DFT results

## AlAs (aluminium arsenide), H_i center, in the lowest form on its migration path
hybrid DFT (HSE06) results
remark: not checked against measurements
ΔV_rel (q = -1, EF = EV): 0.2 Å3
ΔV_rel (q = -1, EF = EC): 3.5 Å3

## low-density amorphous InGaZnO4 (5.24 g/cm³), Zn atom (bonded to 4 O; 3.42 Å from the defect) at interstitial H (charge +1; as a hydroxyl; nearest metals Zn at 2.4 Å, In at 2.6 Å, In at 2.9 Å, In at 3.1 Å and Ga at 3.2 Å)
DFT (r2SCAN) results
remark: such values missed their lab check; a learned potential made the glass; the sign means little, as η is near 1
zinc-67 quadrupolar coupling C_Q: -13.6 MHz
electric field gradient asymmetry parameter: 0.93

## Al7ScN8 in No. 8, Ru_Al center, an ordered alloy, on the 2a site with 4 N neighbours at a mean 1.91 Å
DFT (r2SCAN) results
shortest Ru–N separation, defect charge +3: 1.85 Å
ruthenium displacement from the lattice site in the +3 charge state: 0.15 Å
shortest Ru–N separation, defect charge +2: 1.89 Å
ruthenium displacement from the lattice site in the +2 charge state: 0.25 Å
shortest Ru–N separation, defect charge +1: 1.92 Å
ruthenium displacement from the lattice site in the +1 charge state: 0.34 Å

## amorphous 2:1:1 indium-gallium-zinc oxide, O atom (bonded to 2 Ga and 2 Zn; 2.38 Å from the defect) at an O vacancy (charge 0; the missing O was bonded to 2 In, 1 Ga and 1 Zn; nearest metals Ga at 1.7 Å, In at 2.0 Å, In at 2.2 Å, Zn at 2.2 Å and Zn at 3.1 Å)
DFT (r2SCAN) results
remark: such values missed their lab check; a learned potential made the glass; it may ionize in a larger cell
¹⁷O NMR quadrupolar coupling parameter C_Q: 2.39 MHz
electric field gradient asymmetry parameter: 0.73

## amorphous SiO2, one NO molecule, at one cell's lowest site, centred 2.97 Å from the nearest atom of the undisturbed glass, closest contact N to O 2.87 Å, at rest
r2SCAN+rVV10 results
remark: a learned potential made the glass; the search can miss sites where the gas takes an electron or reacts
sum of the net Bader charges of the molecule's atoms: -0.01 e
spin population on the molecule normalised to that of the free molecule: 0.99
intramolecular bond distance: 1.166 Å
largest single-atom displacement of the glass network: 0.14 Å
distortion energy of the glass matrix: 0.01 eV

## Ce-doped polar orthorhombic Hf0.5Zr0.5O2 (Pca2₁) with Ce on 6.25% of cation sites, (111) film at -1% biaxial strain, one quasi-random Hf15Zr15Ce2O64 cell, uniform polarization reversal with oxygen crossing the cation planes, through Pbcm
DFT (PBEsol) results
remark: the same calculation in r2SCAN+rVV10 missed its lab check; real films switch at far lower fields
intrinsic coercive field from the maximum slope of the switching path, forward: 16.9 MV/cm
ideal coercive field from the steepest point of the switching energy profile, backward: 16.8 MV/cm

## amorphous In-Ga-Zn oxide (In:Ga:Zn = 1:3:2), O atom (bonded to 1 In and 2 Ga; 3.92 Å from the defect) at an O vacancy holding two H (charge +2; as one H on metal and a hydroxyl; the missing O was bonded to 1 In, 1 Ga and 2 Zn; nearest metals Ga at 1.7 Å, Zn at 2.1 Å, Zn at 2.3 Å, In at 2.8 Å and Ga at 3.5 Å)
HSE06 on r2SCAN geometries results
remark: such values missed their lab check; a learned potential made the glass
¹⁷O NMR quadrupolar coupling parameter C_Q: 5.26 MHz

## MFM capacitor at V = 0 (film: Pca21 Hf0.5Zr0.5O2 (001), both electrodes: HfN (111) with Hf termination), 8 cation planes thick, ordered alloy, rock-salt HfN strained to fit the film, abrupt single-domain model, polarization counted from cubic fluorite, at the interface that the polarization points toward
r2SCAN+rVV10 results
remark: not checked against measurements; the electrode is strained by up to 5.3%; the film became distorted at an interface; the film reconstructed here
interface distance d from the film's terminal cations to the electrode's first atomic layer: 2.77 Å
vertical buckling in the electrode's terminating layer at the interface: 0.25 Å
Bader charge per unit area of the electrode half nearer the interface: 5.38 e/nm²
average Bader charge of the film's outermost O atoms: -1.39 e
height of the film's outermost O atom relative to its last cation plane: 1.50 Å

## an O vacancy with added N near the interface of amorphous SiO2 on amorphous InGaZnO4, 3.3 Å into the amorphous InGaZnO4 from interface 1
hybrid DFT (HSE06) results
remark: one site in one model
net spin magnetic moment in charge state +2: 1 μ_B
shortest bond length of the N atom, to O, charge state +2: 1.343 Å
atomic charge of N in the intrinsic atomic orbital basis, charge state +2: -0.28 e
Hirshfeld spin moment of the N atom carrying the most spin, charge state +2: 0.65 μ_B

## AlN(10-10) with coadsorbed NH2 and H, one on each first-layer Al and N atom, respectively, Al atom (in C2H7AlN; bonded to N and C, and to 2 N of the surface) of the adsorbed product of the step N-AlEt2* + NH3 → N-AlEt(NH2)* + C2H6 (earlier: AlEt3 monomer binds at N-H and loses Et as C2H6), coverage 1.08 per nm²
HSE06 ΔSCF on r2SCAN+rVV10 geometries results
remark: its lab check passed, but had no case like this; its calibration, in a metal, may not carry over; the product may have lower forms
Al 2p3/2 core-level binding energy (CLBE, from the surface's pre-adsorption vacuum level, aligned to one measured peak): 77.18 eV

## free-standing HfO2(111) (cubic P-43m parent phase, thickness of 5 cation layers), bare, held to its symmetry
r2SCAN+rVV10 results
remark: not checked against measurements; keeps its phase only while its symmetry is held
cation layer 1 effective coordination number (layers numbered from the higher-vacuum-level side): 6.5
cation layer 2 effective coordination number (layers numbered from the higher-vacuum-level side): 7.4
cation layer 3 effective coordination number (layers numbered from the higher-vacuum-level side): 7.3
cation layer 4 effective coordination number (layers numbered from the higher-vacuum-level side): 7.4
cation layer 5 effective coordination number (layers numbered from the higher-vacuum-level side): 6.6

## one Sn atom filling a single Nb vacancy 3.3 Å beneath the Si-terminated (10-12) facet of NbSi2
r2SCAN+rVV10 on rescaled rev-vdW-DF2 geometries results
remark: the same calculation in rev-vdW-DF2 missed its lab check on pure metals; metastable, as a structure with a displaced host atom lies lower
E_f(Sn_Nb) with μ_Sn from solid α-Sn and μ_Nb from solid Nb: 4.47 eV
impurity segregation energy, E(this site) − E(same site type 4.1 Å deep): -0.44 eV

## unsupported 12-cation-layer Hf0.5Zr0.5O2 (112) slab cleaved from the tetragonal P42/nmc phase, indexed on a 3.6 × 3.6 × 5.2 Å cell, Hf and Zr in alternate planes, bare
r2SCAN on r2SCAN+rVV10 geometries results
remark: not checked against measurements; it may have no barrier to the lower form; only metastable
surface energy (mean of both faces): 1.67 J/m^2
energy with respect to the bulk monoclinic (P21/c) phase: 431.6 meV per cation
magnitude of the vacuum-level step across the film: 0.00 eV

## Heusler InNi2Sc, averaged over orientations, single crystal with fully diffuse surfaces
RPBE + a Boltzmann size-effect model results
remark: not checked against measurements; its bulk resistivity comes from a calculation that missed its lab check
295 K resistivity of a 5 nm-thick film: 25.1 μΩ-cm
295 K resistivity of a 10 nm-thick film: 20.0 μΩ-cm
295 K resistivity of a 20 nm-thick film: 17.4 μΩ-cm
295 K resistivity of a 50 nm-thick film: 16.0 μΩ-cm

## cyclo[C(CHCH)CHCHCHCH]* + O* → cyclo[C(CHC)CHCHCHCH]* + OH* on Mo(110)
harmonic transition-state theory on optB88-vdW//rev-vdW-DF2 results
remark: the same calculation in rev-vdW-DF2 missed its lab check on barriers
log10 of the forward rate constant in s⁻¹ at 200 °C, per site at unit coverages: -0.3
log10 of the forward rate constant in s⁻¹ at 300 °C, per site at unit coverages: 2.0
log10 of the forward rate constant in s⁻¹ at 400 °C, per site at unit coverages: 3.7
300 °C reverse rate constant per site at unit coverages, log10(k/s⁻¹): 9.6

## atomic H adsorbed on hydroxylated wurtzite ZnO(0001), with 5.6 bridging OH per nm², coverage 0.92 per nm²
r2SCAN+rVV10 results
remark: a self-trapped state could be lower; the gap nearly closes, so it's sensitive to the cell and method; the slab has an unscreened polarization field; a bond of the surface opens
nonlocal correlation contribution to the adsorption energy (dispersion): -0.05 eV
change in zero-point energy upon adsorption: 0.33 eV
highest harmonic ν̃ of the adsorbate: 3175 1/cm

## clean Cu(111), reaction [C6H6N]* + Hf(OiPr)4 → OiPr* + [C6H6N]Hf(OiPr)3 (Hf(OiPr)4 = tetraisopropoxohafnium) at a full inhibitor layer of aniline (bound by aniline → C6H6N* + ½ H2; 5.4 per nm²), less one molecule per cell,, 1.48 nm² cell, gas at 10 Pa
transition-state theory on r2SCAN+rVV10 results
remark: not checked against measurements; a surface atom is drawn up, over an unknown barrier; an inhibitor lifts off the surface, over an unknown barrier; from a constrained structure, not a true saddle; the final products' energy is unknown; with estimated vibrations
log10 of net reaction events per site per second at 150 °C, disregarding competing reactions: -30.3
log10 of net reaction events per site per second at 250 °C, disregarding competing reactions: -25.3
log10 of net reaction events per site per second at 350 °C, disregarding competing reactions: -21.9

## dissociative electron capture by gaseous RhBr(CO) to form the RhBr⁻ anion and neutral CO
PBE0-D3(BJ)//ωB97X-D3(BJ) results
remark: not checked against measurements
0 K thermochemical limit for the reaction: 0.45 eV

## monocation [Pb(OH)(H2O)4]⁺ in water solution, roughly square pyramidal, singlet
ωB97M-V/SMD//B3LYP-D4 with no outer waters results
HOMO energy: -9.929 eV
ε_LUMO (orbital may be diffuse): 0.627 eV
implicit-solvent free energy of solvation: -347.3 kJ mol⁻¹
electric dipole moment μ (centre-of-mass origin): 5.29 D

## gaseous HfF2(NMe2)⁻, singlet, anion of: (dimethylamido)difluorohafnium
ωB97X-D3(BJ) results
zero-point vibrational energy: 2.285 eV

## H interstitial defect in amorphous Ga2O3, 180-atom sample no. 1
hybrid DFT (HSE06) results
remark: a learned potential made the glass; the activation energy is too high, to judge by measurements
long-range Em from the lowest-energy site in the +1 charge state: 1.48 eV

## hydroxylated α-Al2O3(0001) surface with 15.3 bridging OH groups per nm², F atom (bonded to Mo; accepting an H bond from O; one of 5 alike) of intact adsorbed MoF6, coverage 0.73 per nm²
PBEsol ΔSCF on r2SCAN+rVV10 geometries results
remark: its lab check passed, but had no case like this; a bond of the surface opens; less sure, as electrons probably drifted into a level that the hole pulls down
F 1s core-level binding energy (CLBE, from the surface's pre-adsorption vacuum level, aligned to one measured peak): 688.79 eV

## β-zirconium monosilicide, (101) top surface, current in that plane and perpendicular to [10-1], single crystal with fully diffuse surfaces
r2SCAN + a Boltzmann size-effect model results
remark: not checked against measurements; its bulk resistivity comes from a calculation that missed its lab check
295 K resistivity of a 5 nm-thick film: 28.3 μΩ-cm
295 K resistivity of a 10 nm-thick film: 21.8 μΩ-cm
295 K resistivity of a 20 nm-thick film: 18.0 μΩ-cm

## GaN (gallium mononitride), Li_Ga center, net spin 2 μB at charge 0 and 1 μB at charge -1
DFT (r2SCAN) results
remark: from an extrapolated curve; such barriers missed their lab check, and real ones can be far lower
classical h⁺ capture barrier (CCD curve crossing, q_initial = -1): 0.00 eV
Marcus activation energy for hole capture by the defect in charge state -1: 0.00 eV

## clean C54-TiSi2(001), surface Ti atom (bonded to 2 H and 8 Si, and to C of the adsorbate; level with the adsorbate-free surface's top heavy atom) beside intact adsorbed Pt(MeCp)Me3, coverage 0.64 per nm²
r2SCAN ΔSCF on r2SCAN+rVV10 geometries results
remark: its lab check passed, but had no case like this; the thin slab distorts; the surface is metastable, as it has a lower form; partly dissociated, with a bond stretched by over 18%; its calibration, in a metal, may not carry over; at best metastable, as a reacted form is lower
Ti 2p3/2 core-level binding energy relative to EF (calibrated against one experimental peak): 454.02 eV

## amorphous In-Zn-O with In:Zn = 1:1, O atom (bonded to 2 In and 2 Zn at 1.93 to 2.37 Å), defect-free, quenched sample 3
r2SCAN with semicore states results
remark: such values missed their lab check; a learned potential made the glass
¹⁷O NMR quadrupolar coupling parameter C_Q: -1.65 MHz

## hcp Ru(0001) / 7 atomic planes of N-terminated rock-salt TiN(111) / fcc Rh(111) junction, listed from the bottom up, matched at 9:7:9 surface cells, strained by up to 1.4%, each crystal's close-packed rows turned from the last one's by 19° then 19°
DFT (PBEsol) results
remark: the same calculation in r2SCAN missed its lab check; an idealized interface
work of adhesion per unit area between the lower ruthenium crystal and TiN: 3.23 J/m^2
interface work of adhesion, TiN/top Rh: 2.55 J/m^2

## gaseous Rh(C5Me5)(C2H4), name: (ethylene)(pentamethylcyclopentadienyl)rhodium
binary-encounter-Bethe (BEB) theory on Hartree-Fock orbitals with an ωB97M-V threshold results
remark: not checked against measurements; Hartree-Fock's electronic state may differ from DFT's
total ionisation cross section σ_ion for 50 eV electrons: 33.0 Å²
total ionisation cross section σ_ion for 70 eV electrons: 35.0 Å²
total ionisation cross section σ_ion for 100 eV electrons: 34.1 Å²
total ionisation cross section σ_ion for 200 eV electrons: 27.2 Å²
total ionisation cross section σ_ion for 500 eV electrons: 16.0 Å²
total ionisation cross section σ_ion for 1000 eV electrons: 9.74 Å²

## the reaction ScCp2Cl* + Al(N(CH3)2)2* → ScCp2* + Al(N(CH3)2)2Cl* on Al/Sc-terminated Al3Sc(111)
r2SCAN+rVV10//rev-vdW-DF2 results
remark: the same calculation in rev-vdW-DF2 missed its lab check
activation energy relative to the separately adsorbed reactants: 0.50 eV

## HfCl4 adsorbed on 4H-SiC(0001), with one OH on each top Si atom, coverage 1.02 per nm², intact
r2SCAN+rVV10 results
remark: an idealized termination
E_def(surface): 0.01 eV
E(adsorbate in adsorbed geometry) − E(relaxed free adsorbate): 0.01 eV
interaction energy of the strained adsorbate and surface in the distortion/interaction analysis: -0.46 eV
nonlocal correlation contribution to the adsorption energy (dispersion): -0.32 eV
change in zero-point energy upon adsorption: 0.01 eV
highest harmonic ν̃ of the adsorbate: 398 1/cm

## ZnTe (zinc telluride), Mg_i center
hybrid DFT (HSE06) results
remark: a lower state may be missing; the guest may have taken a host atom's site; this method missed its lab check
q_min (lowest stable charge state): 0.00 e

## gaseous Ge(SH)4⁻, doublet, anion of: tetrakis(sulfanyl)germane
ωB97X-D3(BJ) results
zero-point vibrational energy: 1.011 eV